Computed values

Calculations on the reaction [C4H9S]* + HfI4 → I* + [C4H9S]HfI3 at a full inhibitor layer of butanethiol (bound by BuSH → C4H9S* + ½ H2; 5.7 per nm²) on bare Ru(0001) (1.57 nm² cell) with optB88-vdW//r2SCAN+rVV10 (remark: not checked against measurements) yield a ΔE$_{rxn}$ (separated reactants → adsorbed products) of -0.56 eV.

Calculations on CCO(a) → CO(a) + C(a) on the molybdenum (110) surface with rev-vdW-DF2 (remark: not checked against measurements) yield a ΔE$_{rxn}$ (species adsorbed separately) of -0.30 eV.